First-principles data

rhombohedral Sn2SbTe (space group R3m) by r²SCAN+rVV10 => density of states at the Fermi level with spin-orbit coupling 0.50 per eV per atom
c-silicon, H_i–V_Si pair by HSE06 => pairing energy ((V_Si–H_i)^{+} from V_Si^{0} + H_i^{+}, energy cost of separating the pair) 1.81 eV, pairing energy ((V_Si–H_i)^{0} from V_Si^{-} + H_i^{+}, energy cost of separating the pair) 2.34 eV, pairing energy ((V_Si–H_i)^{-} from V_Si^{0} + H_i^{-}, energy cost of separating the pair) 2.44 eV